Calculated properties

Compound	Case	Functional	Result
gaseous GeF(NH2)3	name: triaminofluorogermane	ωB97X-D3(BJ)	r(Ge-F) 1.759 Å; Ge–N interatomic distance (central atom to ligand) 1.812 Å; bond angle ∠(F–Ge–N) 108 degrees; N–Ge–N interatomic angle 111 degrees
gaseous GeF3(NH2)⁺	doublet, cation of: aminotrifluorogermane	ωB97X-D3(BJ)	Ge–F interatomic distance (central atom to ligand) 1.676 Å; r(Ge-N) 1.958 Å; minimum bond angle θ(F–Ge–F) 115 degrees; maximum F-Ge-F angle 116 degrees; bond angle ∠(F–Ge–N) 102 degrees
first transition state in the aqueous cleavage of the Ge-F bond of Ge(OH)3-F by OH⁻	3 further explicit waters, etchant at 1 mol/L, associative path; at this point: Ge-O forms and 2 H transfers	B3LYP-D4/C-PCM	Ge–F_LG distance (LG: leaving group) 1.781 Å; imaginary frequency (absolute value) 87 cm^-1; d(Ge–O) of the forming bond 2.762 Å; angle between the forming bond and the leaving-group bond 169 degrees